Calculated properties

When I41/amd Mo2N(001) on Pm-3m ScAl3(100) is calculated with r²SCAN+rVV10, the work of separation is 3.47 J/m², the shortest distance across is 2.20 Å and the contact potential is 0.08 eV.
We ran r²SCAN+rVV10 on a V<sub>2</sub>AlC(0001) (P6<sub>3</sub>/mmc)/MoSe<sub>2</sub>(0001) (P6<sub>3</sub>/mmc) junction (remark: this method failed a lab check: work of separation) and found that its work of separation is 1.79 J/m².
When a NaTmS<sub>2</sub>(0001) (R-3m)/InGaO<sub>3</sub>(10-10) (P6<sub>3</sub>/mmc) junction is calculated with r²SCAN+rVV10, the work of separation is 0.54 J/m², the shortest distance across is 2.30 Å and the interface dipole is -1.67 eV.
We ran r²SCAN+rVV10 on P-3m1 HfS2(0001) on P63/m Sr3GaN3(0001) and found that its work of separation is 0.49 J/m², its shortest distance across is 3.09 Å and its interface dipole is 1.54 eV.